Computed values

We ran r2SCAN+rVV10 on the reaction O-H* + Ru(EtCp)2 → O-Ru(EtCp)* + EtCpH (Ru(EtCp)2 = bis(ethylcyclopentadienyl)ruthenium) at a full inhibitor layer of (dimethylamino)dimethyl(3,3,3-trifluoropropyl)silane (bound by SiMe2(C2H4CF3)(NMe2) + H* → SiC5H10F3* + C2H7N; 0.7 per nm²) on methylated amorphous SiO2 (a model of SiOCH), with 2.8 Si-CH3 and 1.4 OH per nm² (1.45 nm² cell) (remark: not checked against measurements; an unconfirmed saddle; includes a rearrangement of the surface; one patch of a glass that a learned potential made; the slab may have a lower form) and found that its ΔE‡ relative to the separated reactants is 1.86 eV, its activation barrier from the adsorbed state is 2.58 eV and its inhibitor-induced shift in transition-state energy (inhibited minus uninhibited surface, each at its best site) is 0.68 eV.
When the reaction N-H* + MoO2(acac)2 → N-MoO2(acac)* + Hacac (MoO2(acac)2 = bis(acetylacetonato)dioxomolybdenum) at a full inhibitor layer of acetic acid (bound by AcOH + NH2* → C2H3O2* + NH3; 4.3 per nm²) on a-Si3N4 with an areal density of 4.3 per nm² for NH2 and 4.3 per nm² for NH (lateral cell area: 1.16 nm²) is calculated with optB88-vdW//r2SCAN+rVV10 (remark: not checked against measurements; an unconfirmed saddle; its edge-sharing tetrahedra may be unusually reactive; one patch of a glass that a learned potential made; the slab has a lower form), the ΔE‡ relative to the separated reactants is 0.75 eV, the activation barrier from the adsorbed state is 2.01 eV and the inhibitor-induced shift in transition-state energy (inhibited minus uninhibited surface, each at its best site) is 1.40 eV.